Calculated properties

formula	symmetry	case	functional	remark	result
SrCaF2	R-3m	-	LDA	-	enthalpy of formation -3.23 eV atom⁻¹
Nb3CoAl3Ge2	P-62m	-	PBEsol+DMFT	-	largest persistent d-electron local moment in the paramagnet 0.138 Bohr magnetons; maximum equal-time d-shell moment 1.754 Bohr magnetons; quasiparticle mass enhancement 1/Z 1.174
ZrZnCu₂S₂Te₂	Fmm2, no. 42	4 GPa	r2SCAN	-	D_calc 5.795 g/cm³; mean NN distance 2.386 Å; ⟨dNN⟩ (Zr site, 4-fold coordination) 2.601 Å
PdPtZr₂Si₂	P6̄m2, no. 187	-	HSE06	doubtful: it includes the strain energy of another functional's geometry	enthalpy of formation -1.02 eV atom⁻¹
IrLiS₂	P3m1, no. 156	-	PBEsol+SOC	-	conduction-band effective mass 0.52 mₑ
MoRe₂S₅Te	Cm, no. 8	-	rVV10	doubtful: the cell and its end members may not have kept one structure	excess enthalpy over a mechanical mixture of Cm Mo₃S₅Te and Cm Re₃S₅Te 4.951 meV per atom
SnZrSr₂O₆	C2/m, no. 12	-	PBEsol	-	modulus of rigidity (Hill average) 78.51 GPa; Hill-averaged Young's modulus 202.1 GPa; ν (Hill average) 0.287; longitudinal wave speed cL in a polycrystal 6.659 km/s; polycrystalline shear wave velocity 3.637 km/s
CaInFeF6	P312	-	HSE06	-	magnetization M 0.56 Bohr magnetons per atom